Calculated properties

## Mo(N(CH3)2)4 adsorbed on Mo(110) precovered with 9.1 CO per nm², periodic surface cell of 1.75 square nanometres
r2SCAN+rVV10//rev-vdW-DF2 results
remark: the same calculation in rev-vdW-DF2 missed its lab check on clean surfaces; an adsorbed state may be short-lived; it binds differently on the clean surface
ΔE_ads relative to the clean surface (positive = weaker adsorption): 1.40 eV

## Al(CH3)2 adsorbed on Al-terminated θ-CuAl2(001) precovered with 2.2 Me-amd per nm², 1.83 nm² cell, Me-amd: N,N'-dimethylacetamidinate
RPBE//rev-vdW-DF2 results
remark: the same calculation in rev-vdW-DF2 missed its lab check on clean surfaces; the layer has a lower arrangement that the search missed; the clean surface's cell may differ in width
ΔE_ads relative to the clean surface (positive = weaker adsorption): 0.25 eV

## atomic iodine bound to Ru(0001) in the presence of 2.5 preadsorbed acac ligands per nm², 1.59 nm² cell, acac: acetylacetonate
optB88-vdW//rev-vdW-DF2 results
remark: the same calculation in rev-vdW-DF2 missed its lab check on clean surfaces; the clean surface's cell may differ in width
ΔE_ads relative to the clean surface (positive = weaker adsorption): 0.11 eV

## SiH3N(CH3)2 adsorbed on Si-terminated CoSi2(111) precovered with 1.3 iPr-amd per nm², 1.49 nm² cell, iPr-amd: N,N'-diisopropylacetamidinate
r2SCAN+rVV10//rev-vdW-DF2 results
remark: the same calculation in rev-vdW-DF2 missed its lab check on clean surfaces; it may split as it lands; the clean surface's cell may differ in width
ΔE_ads relative to the clean surface (positive = weaker adsorption): 0.69 eV